Compound	Symmetry	System	Functional	Remark	Result
Al2Cu	I41/amd	-	r2SCAN-L	-	DOS near E$_F$ (about ±0.2 eV) 0.333 states/eV per atom; total energy with respect to the I4/mcm structure 35.98 meV/atom
Cd$_5$S$_3$Te$_2$	Imm2, #44	(010)-plane biaxial strain: +1.5%	GGA-PBEsol	doubtful: the gap is so narrow that the bands may be inverted	electron effective mass 0.06 m0